Computed values

Cu2HgAl2S5 [P1, no. 1], Cm ordering, 37% unlike pairs; DFT-r2SCAN (remark: doubtful: it includes the strain energy of another functional's geometry); energy per atom referenced to the Cm-ordered phase with 68% unlike pairs 103.4 meV atom⁻¹